crystal; case; theory; remark; classical capture barrier from the configuration-coordinate curves (electron capture at charge +3) [eV]
baddeleyite-type HfO2; Fe at an interstitial site, total magnetization (μB): 3 for q = +3, 4 for q = +2; r²SCAN; "the spin is unsure; a lower electronic state was found; from an extrapolated curve; such barriers missed their lab check, and real ones can be far lower"; 0.74